Calculated properties

Ta2Nb3W [Cmmm]
functional: r²SCAN
average Bader volume of Ta: 18.4 Å3
average Bader volume of Nb: 16.2 Å3
average Bader volume of W: 20.4 Å3

CaAg2ZnF8 [P-1, #2]
functional: r²SCAN
average Bader volume of Ag: 15.6 Å3
average Bader volume of Ca: 12.2 Å3
average Bader volume of Zn: 8.7 Å3
average Bader volume of F: 14.9 Å3

Sr4AlSn8 [Pmm2, #25]
functional: r²SCAN
average Bader volume of Sr: 21.2 Å3
average Bader volume of Al: 16.4 Å3
average Bader volume of Sn: 38.7 Å3

ThRuAsN [P4/nmm, #129]
functional: r²SCAN
average Bader volume of Th: 19.9 Å3
average Bader volume of Ru: 18.0 Å3
average Bader volume of As: 20.4 Å3
average Bader volume of N: 13.7 Å3

SrNi12B6 [R-3m]
functional: r²SCAN
average Bader volume of Sr: 16.4 Å3
average Bader volume of Ni: 10.7 Å3
average Bader volume of B: 8.0 Å3

Y2CoRhAl4 [Amm2, #38]
functional: r²SCAN
average Bader volume of Y: 16.0 Å3
average Bader volume of Co: 28.0 Å3
average Bader volume of Rh: 32.6 Å3
average Bader volume of Al: 13.4 Å3

Pd2Bi [Cmcm]
functional: r²SCAN
average Bader volume of Pd: 17.6 Å3
average Bader volume of Bi: 20.7 Å3

La2P4O13 [C2/c, #15]
functional: r²SCAN
average Bader volume of La: 18.8 Å3
average Bader volume of P: 2.8 Å3
average Bader volume of O: 16.2 Å3

Ag3AuZn3 [Cmmm, #65]
functional: r²SCAN
average Bader volume of Ag: 18.4 Å3
average Bader volume of Au: 21.5 Å3
average Bader volume of Zn: 13.6 Å3

Cs3RbF [P21/c]
functional: r2SCAN+rVV10
average Bader volume of Cs: 74.9 Å3
average Bader volume of Rb: 165.1 Å3
average Bader volume of F: 21.5 Å3

Yb5Sn3 [I4/mcm]
functional: r²SCAN
average Bader volume of Yb: 21.3 Å3
average Bader volume of Sn: 43.0 Å3

Cu4Au5Al [P4/mmm, #123]
functional: r²SCAN
average Bader volume of Cu: 11.0 Å3
average Bader volume of Au: 19.5 Å3
average Bader volume of Al: 6.1 Å3

CsMgF3 [Pm-3m, #221]
functional: r²SCAN
average Bader volume of Cs: 26.8 Å3
average Bader volume of Mg: 5.0 Å3
average Bader volume of F: 14.0 Å3

ZrSi2 [Cmmm, #65]
functional: r²SCAN
average Bader volume of Zr: 13.9 Å3
average Bader volume of Si: 18.5 Å3

Ni4Rh3Cu [I4/mmm, #139]
functional: r²SCAN
average Bader volume of Ni: 10.7 Å3
average Bader volume of Rh: 14.5 Å3
average Bader volume of Cu: 10.9 Å3

YAgTe2 [C2, #5]
functional: r2SCAN+rVV10
average Bader volume of Ag: 21.8 Å3
average Bader volume of Y: 16.2 Å3
average Bader volume of Te: 38.9 Å3

La2ScSnO [P4/mmm, #123]
functional: r²SCAN
average Bader volume of La: 24.5 Å3
average Bader volume of Sc: 15.8 Å3
average Bader volume of Sn: 40.4 Å3
average Bader volume of O: 12.9 Å3

CsPbCoCl5 [C2/c, #15]
functional: r2SCAN+U+rVV10
average Bader volume of Cs: 38.8 Å3
average Bader volume of Pb: 24.6 Å3
average Bader volume of Co: 13.2 Å3
average Bader volume of Cl: 35.3 Å3

Ba2Sr3LaTe6 [C2/m, #12]
functional: r2SCAN+rVV10
average Bader volume of Ba: 28.6 Å3
average Bader volume of Sr: 20.9 Å3
average Bader volume of La: 25.8 Å3
average Bader volume of Te: 52.0 Å3

La2VPt3Si4 [P-4m2, #115]
functional: r²SCAN
average Bader volume of La: 20.3 Å3
average Bader volume of V: 12.6 Å3
average Bader volume of Pt: 24.3 Å3
average Bader volume of Si: 14.5 Å3

BaGa2O4 [C2, #5]
functional: r²SCAN
average Bader volume of Ba: 26.8 Å3
average Bader volume of Ga: 9.6 Å3
average Bader volume of O: 18.6 Å3

C14H10BrN3 [Cc]
functional: r2SCAN+rVV10
average Bader volume of C: 10.4 Å3
average Bader volume of H: 6.3 Å3
average Bader volume of N: 16.1 Å3
average Bader volume of Br: 37.7 Å3

BaAg2SiTe2S2 [C2, #5]
functional: r2SCAN+rVV10
average Bader volume of Ag: 21.9 Å3
average Bader volume of Ba: 27.1 Å3
average Bader volume of Si: 9.8 Å3
average Bader volume of Te: 37.0 Å3
average Bader volume of S: 29.4 Å3

BaIr2Al9 [P6/mmm, #191]
functional: r²SCAN
average Bader volume of Ba: 28.2 Å3
average Bader volume of Ir: 43.3 Å3
average Bader volume of Al: 13.1 Å3